Computed values

* Ga1 In1 S1 Se1 (#160), 2D sheet, 2 layers: r²SCAN+D3(BJ) (remark: doubtful) electron affinity 4.79 eV
* Hf3Zr2S10 (C2/m), sheet, 1 layer: rSCAN electron affinity 5.30 eV
* Al2 Ge1 O7 Si1 (#8), (010) face, 11.8 Å film: PBE+D3(BJ) electron affinity 4.16 eV
* Al1 Ga5 N6 (#157), (10-10) face, 14.4 Å film: PBE electron affinity 3.96 eV
* lithium hydroxide (LiOH) (#129), 2D sheet, 4 layers: PBE+D3(BJ) electron affinity 1.04 eV
* Ga1 In2 N3 (#36), (100) face, 10.4 Å film: PBE electron affinity 4.66 eV
* Al5P2As3 (R3m), (11-20) surface, 4.0 Å film: HSE06 electron affinity 3.46 eV
* germania (GeO2), film, in (101) orientation,, about 7 Å thick, with S for the outermost O: LDA electron affinity 5.32 eV
* LaBa2TaO6 (C2/m), (010) surface, 6.1 Å film: PW91 electron affinity 1.70 eV
* boron nitride (BN) (#187), 2D sheet, 3 layers: rVV10 electron affinity 1.41 eV [expt.: BN (cubic, F-43m): electron affinity -0.3 eV]
* GeSiO4 (P21), (001) surface, 14.1 Å film: HSE06@PBE electron affinity 4.55 eV
* Al3 As5 In2 (#160), (11-20) face, 4.1 Å film: PBEsol electron affinity 3.74 eV